Within r2SCAN+rVV10, amorphous In5Se95 (remark: a learned potential made the glass; its conductivities tend to be high) is found to have a 300 K min. thermal conductivity (Cahill-Pohl) of 0.23 W/(m·K), a Cahill–Pohl κ_min(T → ∞) of 0.23 W/(m·K), a vL of 1.98 km/s and a S-wave velocity of 1.06 km/s.
Within r2SCAN+rVV10, amorphous Zr59Y31Ta10 oxide (remark: a learned potential made the glass) is found to have a 300 K min. thermal conductivity (Cahill-Pohl) of 1.0 W/(m·K), a Cahill–Pohl κ_min(T → ∞) of 1.2 W/(m·K), a vL of 5.66 km/s and a S-wave velocity of 2.90 km/s.
non-crystalline 27.3In2O3-16.5Al2O3-28.8SiO2-27.3SnO2 (mol%) was studied in r2SCAN+rVV10 (remark: a learned potential made the glass), where its 300 K min. thermal conductivity (Cahill-Pohl) equals 1.0 W/(m·K), its Cahill–Pohl κ_min(T → ∞) equals 1.1 W/(m·K), its vL equals 5.47 km/s and its S-wave velocity equals 2.78 km/s.
non-crystalline 38.5Y2O3-25.4Al2O3-36.1HfO2 (mol%) was studied in r2SCAN+rVV10 (remark: a learned potential made the glass), where its 300 K min. thermal conductivity (Cahill-Pohl) equals 1.0 W/(m·K), its Cahill–Pohl κ_min(T → ∞) equals 1.2 W/(m·K), its vL equals 5.56 km/s and its S-wave velocity equals 2.91 km/s.
Within r2SCAN+rVV10, non-crystalline 47.1Al2O3-52.9HfO2 (mol%) (remark: a learned potential made the glass) is found to have a 300 K min. thermal conductivity (Cahill-Pohl) of 1.1 W/(m·K), a Cahill–Pohl κ_min(T → ∞) of 1.4 W/(m·K), a vL of 5.89 km/s and a S-wave velocity of 3.17 km/s.
Within r2SCAN+rVV10, non-crystalline 57.5TiO2-27.6SiO2-7.5La2O3-7.5Nb2O5 (mol%) (remark: a learned potential made the glass) is found to have a 300 K min. thermal conductivity (Cahill-Pohl) of 1.0 W/(m·K), a Cahill–Pohl κ_min(T → ∞) of 1.2 W/(m·K), a vL of 5.63 km/s and a S-wave velocity of 2.92 km/s.
Within r2SCAN+rVV10, non-crystalline C54B26Si11N9 (2.165 g/cc) (remark: a learned potential made the glass) is found to have a 300 K min. thermal conductivity (Cahill-Pohl) of 1.6 W/(m·K), a Cahill–Pohl κ_min(T → ∞) of 2.6 W/(m·K), a vL of 10.5 km/s and a S-wave velocity of 6.09 km/s.
non-crystalline 84TiO2-16TeO2 (mol%) was studied in r2SCAN+rVV10 (remark: a learned potential made the glass), where its 300 K min. thermal conductivity (Cahill-Pohl) equals 1.1 W/(m·K), its Cahill–Pohl κ_min(T → ∞) equals 1.2 W/(m·K), its vL equals 5.62 km/s and its S-wave velocity equals 3.06 km/s.